tetragonal-phase (P4mm) PbZr0.5Ti0.5O3(001) with LaO-terminated LaNiO3(001) top and bottom contacts shorted together, 17 cation planes thick, ending in (Zr,Ti)O2, ordered alloy, cubic perovskite LaNiO3 strained to fit the film, abrupt single-domain model, planes counted from the interface that the polarization points away from by r2SCAN+rVV10 (remark: not checked against measurements; the electrode is strained by up to 5.1%) -> out-of-plane polar cation-anion offset in cation plane 1 0.31 Å, out-of-plane polar cation-anion offset in cation plane 2 0.38 Å, out-of-plane polar cation-anion offset in cation plane 3 0.29 Å, out-of-plane polar cation-anion offset in cation plane 4 0.38 Å, out-of-plane polar cation-anion offset in cation plane 5 0.29 Å, out-of-plane polar cation-anion offset in cation plane 6 0.38 Å
a shorted capacitor of polar (Pca21) Hf0.5Zr0.5O2 (111) between Rh(111) electrodes, 10 cation planes thick, ordered alloy, fcc Rh strained to fit the film, abrupt single-domain model, polarization counted from cubic fluorite, planes counted from the interface that the polarization points away from by r2SCAN+rVV10 (remark: not checked against measurements) -> out-of-plane polar cation-anion offset in cation plane 1 0.14 Å, out-of-plane polar cation-anion offset in cation plane 2 0.18 Å, out-of-plane polar cation-anion offset in cation plane 3 0.17 Å, out-of-plane polar cation-anion offset in cation plane 4 0.17 Å, out-of-plane polar cation-anion offset in cation plane 5 0.17 Å, out-of-plane polar cation-anion offset in cation plane 6 0.17 Å
ferroelectric o-phase (Pca21) HfO2 (111) layer between two grounded Ru (0001) contacts, 6 cation planes thick, hcp Ru strained to fit the film, abrupt single-domain model, polarization counted from cubic fluorite, with 1/2 N added for each outermost cation at its top interface, polarized away from the top interface, planes counted from the interface that the polarization points away from by r2SCAN+rVV10 (remark: not checked against measurements) -> out-of-plane polar cation-anion offset in cation plane 1 0.17 Å, out-of-plane polar cation-anion offset in cation plane 2 0.16 Å, out-of-plane polar cation-anion offset in cation plane 3 0.16 Å, out-of-plane polar cation-anion offset in cation plane 4 0.16 Å, out-of-plane polar cation-anion offset in cation plane 5 0.16 Å, out-of-plane polar cation-anion offset in cation plane 6 0.21 Å
a shorted capacitor of wurtzite Al0.67Sc0.33N (0001) between Ti-ended TiN(111) electrodes, 8 cation planes thick, ordered alloy with zigzag chains of the rarer cation, rock-salt TiN strained to fit the film, abrupt single-domain model, with Pt in place of the metal of the electrode's first plane at its top interface, polarized away from the top interface, planes counted from the interface that the polarization points away from by r2SCAN+rVV10 (remark: not checked against measurements; the electrode is strained by up to 5.6%; an electrode reconstructed) -> out-of-plane polar cation-anion offset in cation plane 1 0.47 Å, out-of-plane polar cation-anion offset in cation plane 2 0.51 Å, out-of-plane polar cation-anion offset in cation plane 3 0.50 Å, out-of-plane polar cation-anion offset in cation plane 4 0.51 Å, out-of-plane polar cation-anion offset in cation plane 5 0.51 Å, out-of-plane polar cation-anion offset in cation plane 6 0.51 Å
tetragonal BaTiO3 (001) (space group P4mm) grown on SrO-terminated SrRuO3(001) and capped by SrO-terminated SrMoO3(001), in short circuit, 17 cation planes thick, ending in TiO2, cubic perovskite SrRuO3 and cubic perovskite SrMoO3 strained to fit the film, abrupt single-domain model, polarized away from the top interface, reached by spontaneous reversal from the opposite polarity, planes counted from the interface that the polarization points away from by r2SCAN+rVV10 (remark: not checked against measurements) -> out-of-plane polar cation-anion offset in cation plane 1 0.14 Å, out-of-plane polar cation-anion offset in cation plane 2 0.13 Å, out-of-plane polar cation-anion offset in cation plane 3 0.13 Å, out-of-plane polar cation-anion offset in cation plane 4 0.12 Å, out-of-plane polar cation-anion offset in cation plane 5 0.13 Å, out-of-plane polar cation-anion offset in cation plane 6 0.11 Å
a shorted capacitor of wurtzite GaN (0001) between NiO2-ended LaNiO3(001) electrodes, 8 cation planes thick, cubic perovskite LaNiO3 strained to fit the film, single domain, planes counted from the interface that the polarization points away from by r2SCAN+rVV10 (remark: not checked against measurements; an electrode reconstructed; an interface reacted) -> out-of-plane polar cation-anion offset in cation plane 1 1.98 Å, out-of-plane polar cation-anion offset in cation plane 2 0.63 Å, out-of-plane polar cation-anion offset in cation plane 3 0.64 Å, out-of-plane polar cation-anion offset in cation plane 4 0.64 Å, out-of-plane polar cation-anion offset in cation plane 5 0.64 Å, out-of-plane polar cation-anion offset in cation plane 6 0.64 Å
a shorted capacitor of polar (Pca21) Hf0.5Zr0.5O2 (001) between Mo(110) electrodes, 8 cation planes thick, ordered alloy, bcc Mo strained to fit the film, abrupt single-domain model, polarization counted from cubic fluorite, with Mo in place of all the outermost cations and 1 O added for each outermost cation at its top interface, polarized away from the top interface, planes counted from the interface that the polarization points away from by r2SCAN+rVV10 (remark: not checked against measurements; the film became distorted at an interface) -> out-of-plane polar cation-anion offset in cation plane 1 -0.13 Å, out-of-plane polar cation-anion offset in cation plane 2 0.21 Å, out-of-plane polar cation-anion offset in cation plane 3 0.21 Å, out-of-plane polar cation-anion offset in cation plane 4 0.23 Å, out-of-plane polar cation-anion offset in cation plane 5 0.23 Å, out-of-plane polar cation-anion offset in cation plane 6 0.24 Å
wurtzite-phase Ga0.67Sc0.33N(0001) layer between two rhodium (111) contacts held at the same potential, 8 cation layers thick, ordered alloy with zigzag minority-cation chains, fcc Rh strained to match the film, abrupt interfaces, single domain, layers numbered from the interface the polarization points away from by r2SCAN+rVV10 (remark: not checked against measurements) -> out-of-plane polar cation-anion offset in cation plane 1 0.57 Å, out-of-plane polar cation-anion offset in cation plane 2 0.59 Å, out-of-plane polar cation-anion offset in cation plane 3 0.59 Å, out-of-plane polar cation-anion offset in cation plane 4 0.59 Å, out-of-plane polar cation-anion offset in cation plane 5 0.59 Å, out-of-plane polar cation-anion offset in cation plane 6 0.59 Å
wurtzite-phase Al0.67Sc0.33N(0001) layer between two molybdenum (110) contacts held at the same potential, 8 cation planes thick, ordered alloy with zigzag chains of the rarer cation, bcc Mo strained to fit the film, single domain, with In in place of all the outermost cations at its top interface, polarized toward the top interface, planes counted from the interface that the polarization points away from by r2SCAN+rVV10 (remark: not checked against measurements; an interface reacted) -> out-of-plane polar cation-anion offset in cation plane 1 0.53 Å, out-of-plane polar cation-anion offset in cation plane 2 0.50 Å, out-of-plane polar cation-anion offset in cation plane 3 0.51 Å, out-of-plane polar cation-anion offset in cation plane 4 0.51 Å, out-of-plane polar cation-anion offset in cation plane 5 0.51 Å, out-of-plane polar cation-anion offset in cation plane 6 0.50 Å
short-circuited Pt(001)/BaTiO3(001)/Pt(001) capacitor with a tetragonal P4mm film, 17 cation planes thick, ending in TiO2, fcc Pt strained to fit the film, abrupt single-domain model, with Sn in place of all the outermost cations at its top interface, polarized toward the top interface, reached by spontaneous reversal from the opposite polarity, planes counted from the interface that the polarization points away from by r2SCAN+rVV10 (remark: not checked against measurements) -> out-of-plane polar cation-anion offset in cation plane 1 0.08 Å, out-of-plane polar cation-anion offset in cation plane 2 0.18 Å, out-of-plane polar cation-anion offset in cation plane 3 0.18 Å, out-of-plane polar cation-anion offset in cation plane 4 0.18 Å, out-of-plane polar cation-anion offset in cation plane 5 0.18 Å, out-of-plane polar cation-anion offset in cation plane 6 0.18 Å
polar orthorhombic Hf0.5Zr0.5O2(111) thin film (space group Pca2_1) with iridium (111) top and bottom electrodes shorted together, 6 cation planes thick, ordered alloy, fcc Ir strained to fit the film, abrupt single-domain model, polarization counted from cubic fluorite, with 1/2 O added for each outermost cation at its top interface, polarized toward the top interface, planes counted from the interface that the polarization points away from by r2SCAN+rVV10 (remark: not checked against measurements) -> out-of-plane polar cation-anion offset in cation plane 1 0.15 Å, out-of-plane polar cation-anion offset in cation plane 2 0.20 Å, out-of-plane polar cation-anion offset in cation plane 3 0.19 Å, out-of-plane polar cation-anion offset in cation plane 4 0.19 Å, out-of-plane polar cation-anion offset in cation plane 5 0.19 Å, out-of-plane polar cation-anion offset in cation plane 6 0.21 Å
a shorted capacitor of polar (Pca21) Hf0.5Zr0.5O2 (111) between Pt(111) electrodes, 6 cation planes thick, ordered alloy, fcc Pt strained to fit the film, abrupt single-domain model, polarization counted from cubic fluorite, polarized from bottom to top, with one O vacancy just above cation plane 4 from the bottom (by its place in the cubic fluorite), on a site that is fourfold in the bulk, one per 45 Å², neutral cell, planes counted from the interface that the polarization points away from by r2SCAN+rVV10 (remark: not checked against measurements; an electrode reconstructed) -> out-of-plane polar cation-anion offset in cation plane 1 0.03 Å, out-of-plane polar cation-anion offset in cation plane 2 0.09 Å, out-of-plane polar cation-anion offset in cation plane 3 0.10 Å, out-of-plane polar cation-anion offset in cation plane 4 0.10 Å, out-of-plane polar cation-anion offset in cation plane 5 0.34 Å, out-of-plane polar cation-anion offset in cation plane 6 0.40 Å